{"compound": "θ-Al2O3", "space_group": "C2/m", "system": "Mg on Al's site next to Mg on Al's site, charge +1, spin 3/2, on the Al site with 4 O at a mean 1.77 Å and the Al site with 6 O at a mean 1.93 Å, about C1 symmetry, nucleus: O with 3 Al at 1.79 to 1.97 Å, 4.74 Å from the atom with the most spin", "method": "DD-PBE0 on HSE06 geometries", "Fermi contact hyperfine coupling a_iso of ¹⁷O [MHz]": -20.4, "axial component of the ¹⁷O hyperfine tensor, (A∥ − A_iso)/2 [MHz]": -15.9, "¹⁷O nuclear quadrupole coupling e²Qq/h [MHz]": -2.03, "spin-up minus spin-down electron count in the atom's Voronoi cell [electrons]": 0.276}
{"compound": "ordered Hf0.5Zr0.5O2", "space_group": "Pc", "system": "La substitutional on Hf paired with a Si substitutional on Hf, polar orthorhombic phase, Hf and Zr in alternate (001) planes, charge 0, spin 1/2, about C1 symmetry, nucleus: O with 1 Si at 1.69 Å, 1 Zr at 2.26 Å and 1 La at 2.61 Å, 2.09 Å from the atom with the most spin", "method": "DD-PBE0 on HSE06 geometries", "remark": "a lower, rearranged state exists", "Fermi contact hyperfine coupling a_iso of ¹⁷O [MHz]": -80.3, "axial component of the ¹⁷O hyperfine tensor, (A∥ − A_iso)/2 [MHz]": -51.6, "¹⁷O nuclear quadrupole coupling e²Qq/h [MHz]": 6.21, "spin-up minus spin-down electron count in the atom's Voronoi cell [electrons]": 0.309}
{"compound": "zircon-type HfSiO4", "system": "P substitutional on Si paired with the Hf vacancy, charge 0, spin 1/2, about C1 symmetry, nucleus: O with 1 Si at 1.63 Å and 2 Hf at 2.11 to 2.26 Å, 2.85 Å from the atom with the most spin", "method": "r2SCAN on HSE06 geometries", "remark": "this charge is never the stable one; in a test radical the isotropic part was over 25% off the all-electron value", "Fermi contact hyperfine coupling a_iso of ¹⁷O [MHz]": -3.96, "axial component of the ¹⁷O hyperfine tensor, (A∥ − A_iso)/2 [MHz]": -3.54}
{"compound": "monoclinic HfO2", "system": "Sn substitutional on Hf paired with a Zr substitutional on Hf, charge -1, spin 1/2, about C1 symmetry, nucleus: O with 3 Hf at 2.12 to 2.19 Å and 1 Sn at 2.31 Å, 2.31 Å from the atom with the most spin", "method": "PBEsol on HSE06 geometries", "remark": "this charge is never the stable one", "Fermi contact hyperfine coupling a_iso of ¹⁷O [MHz]": -86.6, "axial component of the ¹⁷O hyperfine tensor, (A∥ − A_iso)/2 [MHz]": -11.0, "¹⁷O nuclear quadrupole coupling e²Qq/h [MHz]": -1.02, "spin-up minus spin-down electron count in the atom's Voronoi cell [electrons]": 0.089}
{"compound": "cubic Y2O3", "space_group": "Ia-3", "system": "Cl on O's site, charge -1, spin 1, about C1 symmetry, nucleus: O with 4 Y at 2.23 to 2.28 Å, 6.76 Å from the atom with the most spin", "method": "DD-PBE0 on HSE06 geometries", "Fermi contact hyperfine coupling a_iso of ¹⁷O [MHz]": -8.41, "axial component of the ¹⁷O hyperfine tensor, (A∥ − A_iso)/2 [MHz]": -1.90, "¹⁷O nuclear quadrupole coupling e²Qq/h [MHz]": -0.81, "spin-up minus spin-down electron count in the atom's Voronoi cell [electrons]": 0.069}
{"compound": "β-Ga2O3", "system": "Zn substitutional on Ga paired with the O vacancy, charge 0, spin 1/2, on the O site with 3 Ga at a mean 1.91 Å and the Ga site with 6 O at a mean 2.00 Å, about C1 symmetry, nucleus: O with 3 Ga at 1.88 to 2.03 Å and 1 Zn at 2.16 Å, 4.27 Å from the atom with the most spin", "method": "HSE", "remark": "this charge is never the stable one", "Fermi contact hyperfine coupling a_iso of ¹⁷O [MHz]": -18.1, "axial component of the ¹⁷O hyperfine tensor, (A∥ − A_iso)/2 [MHz]": -1.94, "¹⁷O nuclear quadrupole coupling e²Qq/h [MHz]": -3.24, "asymmetry of the EFG tensor": 0.62, "spin-up minus spin-down electron count in the atom's Voronoi cell [electrons]": 0.014, "site-projected net spin of s character (PAW sphere) [electrons]": 0.002}
{"compound": "alpha-quartz GeO2", "system": "Al substitutional on Ge paired with interstitial H, charge +1, spin 1/2, about C1 symmetry, nucleus: O with 1 Al at 1.70 Å and 1 Ge at 1.73 Å, 2.7 Å from the atom with the most spin", "method": "PBEsol on HSE06 geometries", "remark": "HSE06, which gave the structure, may spread the hole too far", "Fermi contact hyperfine coupling a_iso of ¹⁷O [MHz]": -9.27, "axial component of the ¹⁷O hyperfine tensor, (A∥ − A_iso)/2 [MHz]": -27.4, "¹⁷O nuclear quadrupole coupling e²Qq/h [MHz]": -4.63, "spin-up minus spin-down electron count in the atom's Voronoi cell [electrons]": 0.181}
{"compound": "monoclinic ZrO2", "space_group": "P21/c", "system": "Nb on Zr's site next to interstitial F, charge -1, spin 1/2, about C1 symmetry, nucleus: O with 3 Zr at 2.16 to 2.24 Å and 1 Nb at 2.24 Å, 2.24 Å from the atom with the most spin", "method": "DD-PBE0 on HSE06 geometries", "Fermi contact hyperfine coupling a_iso of ¹⁷O [MHz]": -2.79, "axial component of the ¹⁷O hyperfine tensor, (A∥ − A_iso)/2 [MHz]": -3.13, "¹⁷O nuclear quadrupole coupling e²Qq/h [MHz]": 0.42, "spin-up minus spin-down electron count in the atom's Voronoi cell [electrons]": 0.025}
{"compound": "MgO", "system": "Fe substitutional on Mg, charge +1, spin 5/2, about Oh symmetry, nucleus: O with 1 Fe at 2.05 Å and 5 Mg at 2.12 to 2.18 Å, 2.05 Å from the atom with the most spin, mean of 6 alike", "method": "DD-PBE0 on HSE06 geometries", "Fermi contact hyperfine coupling a_iso of ¹⁷O [MHz]": -10.1, "axial component of the ¹⁷O hyperfine tensor, (A∥ − A_iso)/2 [MHz]": -2.54, "¹⁷O nuclear quadrupole coupling e²Qq/h [MHz]": -1.61, "spin-up minus spin-down electron count in the atom's Voronoi cell [electrons]": 0.105}
{"compound": "hexagonal La2O3", "space_group": "P-3m1", "system": "Al on La's site next to a vacancy of O, charge -1, spin 1/2, on the O site with 4 La at a mean 2.39 Å, about Cs symmetry, nucleus: O with 4 La at 2.33 to 2.43 Å, 2.43 Å from the atom with the most spin, mean of 2 alike", "method": "DD-PBE0 on HSE06 geometries", "Fermi contact hyperfine coupling a_iso of ¹⁷O [MHz]": -2.25, "axial component of the ¹⁷O hyperfine tensor, (A∥ − A_iso)/2 [MHz]": -3.92, "¹⁷O nuclear quadrupole coupling e²Qq/h [MHz]": 1.02, "spin-up minus spin-down electron count in the atom's Voronoi cell [electrons]": 0.078}
{"compound": "rutile SnO2", "space_group": "P4_2/mnm", "system": "Cr substitutional on Sn, charge +1, spin 1/2, about D2h symmetry, nucleus: O with 1 Cr at 1.89 Å and 2 Sn at 2.15 Å, 1.89 Å from the atom with the most spin, mean of 2 alike", "method": "HSE", "remark": "the ground state is unsure", "Fermi contact hyperfine coupling a_iso of ¹⁷O [MHz]": 3.47, "axial component of the ¹⁷O hyperfine tensor, (A∥ − A_iso)/2 [MHz]": 3.97, "¹⁷O nuclear quadrupole coupling e²Qq/h [MHz]": 4.80, "asymmetry of the EFG tensor": 0.64, "spin-up minus spin-down electron count in the atom's Voronoi cell [electrons]": -0.054, "site-projected net spin of s character (PAW sphere) [electrons]": -0.001}
{"compound": "alpha-quartz SiO2", "space_group": "P3221", "system": "As on Si's site next to Ga on Si's site, charge -1, spin 1/2, about C1 symmetry, nucleus: O with 1 As at 1.69 Å and 1 Ga at 1.82 Å, 1.69 Å from the atom with the most spin", "method": "PBEsol on HSE06 geometries", "remark": "this charge is never the stable one", "Fermi contact hyperfine coupling a_iso of ¹⁷O [MHz]": -43.9, "axial component of the ¹⁷O hyperfine tensor, (A∥ − A_iso)/2 [MHz]": -6.84, "¹⁷O nuclear quadrupole coupling e²Qq/h [MHz]": -8.03, "spin-up minus spin-down electron count in the atom's Voronoi cell [electrons]": 0.039}